Simulation summary

FrCuCl3 (C2/c), neutral Cl vacancy defect (5-fold site), 30-atom supercell by r2SCAN+D3(BJ) => total spin magnetic moment of the cell 5 μB, maximum site-projected spin moment 0.574 μB
ordered In0.5Al0.5P0.125As0.875 (R3m), neutral As vacancy defect (site 5 of 7), 48-atom supercell by DFT-r2SCAN (remark: doubtful: the moment doesn't fit the electron count, so bands are partly filled on this k-mesh) => total spin magnetic moment of the cell 0.875 μB, maximum site-projected spin moment 0.094 μB